DFT results

PBEsol on HSE06 geometries predicts that F on O's site next to La on Hf's site in HfO2 [Pca21] (charge +1, spin 1/2, on the O site with 3 Hf at a mean 2.10 Å, about C1 symmetry, nucleus: Hf with 7 O at 2.01 to 2.33 Å, 2.09 Å from the atom with the most spin) (remark: a lower, rearranged state exists; the electron may be partly the host's own; the isotropic part lacks core polarization) has an isotropic hyperfine coupling constant of ¹⁷⁷Hf of -15.6 MHz and a dipolar ¹⁷⁷Hf hyperfine coupling constant T (A∥ = a<sub>iso</sub> + 2T) of -0.80 MHz.
rev-vdW-DF2//r2SCAN+rVV10 gives the reaction O-Zr(C5H5)(NMe2)2* + O3 → O-Zr(C5H5)(NMe2)(NMeCH2-OOOH)* (oxidant's insertion; following O-H* + ZrCp(NMe2)3 → O-Zr(C5H5)(NMe2)2* + HNMe2; the grafted Zr is bonded to one O of the surface) on α-cristobalite SiO<sub>2</sub>(101) with 4.9 single Si-OH groups per nm² (surface supercell of 1.63 nm²) (remark: not checked against measurements; a higher saddle may lie on the way; a lower path may exist; an electron probably moves on adsorption; one determinant describes ozone poorly; the surface has already gained unpaired spins) a transition-state energy relative to the adsorbed state of 0.19 eV and an overall reaction barrier, maximum energy rise from any state to a subsequent state of 0.19 eV.